{"formula": "SrCaTa2Nb2O12", "sg": "P-3", "xc": "G0W0 from r2SCAN", "calculated excess of the least direct gap over the band gap by G0W0, before the exciton [eV]": 0.00}
{"formula": "triclinic (As₂F₂)(AsCl₃)₆", "sg": "P-1", "xc": "G0W0 from r2SCAN", "calculated excess of the least direct gap over the band gap by G0W0, before the exciton [eV]": 0.00}
{"formula": "rhombohedral Sc₃IrO₆", "sg": "R-3", "xc": "G0W0 from r2SCAN", "calculated excess of the least direct gap over the band gap by G0W0, before the exciton [eV]": 0.00}
{"formula": "rhombohedral Lu₂O₃ (lutetium oxide)", "sg": "R-3c", "xc": "G0W0 from r2SCAN", "calculated excess of the least direct gap over the band gap by G0W0, before the exciton [eV]": 0.00}